First-principles data

[rev-vdW-DF2] adsorbed Si3H8 on the silicon-terminated (10-12) surface of NbSi2 already bearing 7.8 CH3O per square nanometer, surface cell area 1.53 nm² (remark: the surface itself rearranges; an adsorbed state may be short-lived; it may split as it lands): maximum Si–H bond distance in the adsorbate = 1.50 Å, d_Si–Si of the adsorbed species = 2.35 Å